With PBEsol, we obtain for a (11-20)-oriented surface of potassium titanium selenide (KTiSe2) (space group R3m) (7.5 Å film) an E_surf of 0.30 J/m^2.
Calculations on a (001)-oriented surface of cadmium antimonide (CdSb) (space group Pbca) (8.5 Å film) with PBEsol yield an EA of 3.85 eV.
With r2SCAN, we obtain for GeC5Si2 (space group Cm) a ΔH_f of 0.22 eV per atom.
With PBEsol, we obtain for a neutral P vacancy (site 2 of 2) in Al6P2AsSb3 (space group Pmm2) (48-atom cell) (remark: doubtful) a total magnetic moment per cell of 0.333 Bohr magnetons and a maximum atom-resolved spin moment of 0.033 Bohr magnetons.
Calculations on a 2D sheet of CoPAs2Cl2 (space group C2) (2 layers) with rev-vdW-DF2 yield an ionization potential (IP) of 5.19 eV.
Calculations on LaSO(110) surface (space group Cmce) (10.7 Å film) with r2SCAN yield a ⟨d_NN⟩ of 2.217 angstrom, a film thickness measured between the outermost atomic centers of 9.973 angstrom and a minimum atomic pair distance r_min of 2.090 angstrom.
Calculations on In2GaAsSb2(010) surface (space group Imm2) (19.9 Å film) with r2SCAN yield an E_surf of 0.48 J/m^2.
With r2SCAN, we obtain for an As dopant on a S site (site 2 of 3) in strontium calcium sulfide (SrCa4S5) (space group R-3m) (1 in 15) a cell length a of 4.097 angstrom, a cell length c of 50.17 angstrom, an avg. dopant–NN distance (6 neighbors) of 2.954 angstrom and a relative change in mean atomic volume of 1.210 %.